Computed values

scalar-relativistic r²SCAN run on isolated system of one neutral chlorine atom and one neutral technetium atom, lowest-lying state found, central collision (b = 0), energy in the centre-of-mass frame (remark: not checked against measurements; r2SCAN's free Tc atom has a configuration that isn't the lowest in CCSD(T)) finished: distance of closest approach (at 1 eV) = 1.695 Å, distance of closest approach (at 3 eV) = 1.632 Å, distance of closest approach (at 10 eV) = 1.486 Å, distance of closest approach (at 30 eV) = 1.280 Å, distance of closest approach (at 100 eV) = 1.019 Å
scalar-relativistic CCSD(T) run on isolated system of one neutral zirconium atom and one neutral cesium atom, lowest-lying state found, central collision (b = 0), energy in the centre-of-mass frame (remark: not checked against measurements; less sure, as one determinant describes the pair poorly) finished: distance of closest approach (at 1 eV) = 2.453 Å, distance of closest approach (at 3 eV) = 2.210 Å
scalar-relativistic Hartree-Fock run on isolated system of one neutral carbon atom and one neutral niobium atom, lowest-lying state found, central collision (b = 0), energy in the centre-of-mass frame (remark: not checked against measurements) finished: distance of closest approach (at 1 eV) = 1.426 Å, distance of closest approach (at 3 eV) = 1.352 Å, distance of closest approach (at 10 eV) = 1.205 Å, distance of closest approach (at 30 eV) = 1.033 Å, distance of closest approach (at 100 eV) = 0.815 Å, distance of closest approach (at 300 eV) = 0.607 Å
scalar-relativistic r²SCAN run on isolated system of one neutral carbon atom and one neutral silicon atom, lowest-lying state found, central collision (b = 0), energy in the centre-of-mass frame (remark: not checked against measurements) finished: distance of closest approach (at 1000 eV) = 0.2885 Å, distance of closest approach (at 3000 eV) = 0.1603 Å
scalar-relativistic LDA run on isolated system of one neutral rhodium atom and one neutral thallium atom, lowest-lying state found, central collision (b = 0), energy in the centre-of-mass frame (remark: not checked against measurements; lacks spin-orbit coupling, which matters here) finished: distance of closest approach (at 1 eV) = 1.917 Å, distance of closest approach (at 3 eV) = 1.851 Å, distance of closest approach (at 10 eV) = 1.703 Å, distance of closest approach (at 30 eV) = 1.506 Å, distance of closest approach (at 100 eV) = 1.245 Å
scalar-relativistic ωB97M-V run on isolated system of one neutral argon atom and one neutral copper atom, lowest-lying state found, central collision (b = 0), energy in the centre-of-mass frame (remark: not checked against measurements) finished: distance of closest approach (at 1000 eV) = 0.501 Å, distance of closest approach (at 3000 eV) = 0.3332 Å
scalar-relativistic Hartree-Fock run on an isolated pair of neutral Mg and W atoms, lowest electronic state found, head-on collision, by centre-of-mass energy (remark: not checked against measurements; lacks spin-orbit coupling, which matters here) finished: distance of closest approach (at 1 eV) = 2.335 Å, distance of closest approach (at 3 eV) = 2.043 Å, distance of closest approach (at 10 eV) = 1.675 Å, distance of closest approach (at 30 eV) = 1.346 Å, distance of closest approach (at 100 eV) = 1.031 Å
scalar-relativistic PBE0 run on isolated system of one neutral manganese atom and one neutral lead atom, lowest-lying state found, central collision (b = 0), energy in the centre-of-mass frame (remark: not checked against measurements) finished: distance of closest approach (at 300 eV) = 0.896 Å, distance of closest approach (at 1000 eV) = 0.659 Å, distance of closest approach (at 3000 eV) = 0.4774 Å